DFT results

gaseous InCp3 (name: tris(cyclopentadienyl)indium) was studied in ωB97X-D3(BJ), where its Hirshfeld charge on the In atom equals 0.59 e, its least positive Hirshfeld charge on one cyclopentadienyl ligand equals -0.20 e and its most positive Hirshfeld charge on one cyclopentadienyl ligand equals -0.19 e.